First-principles data

PBE gives TaScC<sub>2</sub> [R-3m, no. 166] a N(E) within ~0.2 eV of E<sub>F</sub> of 0.145 states/eV per atom.